Calculated properties

With r2SCAN, we obtain for Sb on Hf's site in HfZrO4 in Pc (net spin 1 μB at charge -2 and 0 μB at charge -3, in a metastable form at charge -2) (remark: one charge is never the lowest (negative U); the same atoms are lower as another defect; such barriers missed their lab check, and real ones can be far lower) a ΔEb for electron capture, q = -2 (classical, from potential energy curves along the configuration coordinate) of 0.03 eV and a Marcus barrier for conduction-band electron capture by the -2 charge state of 0.01 eV.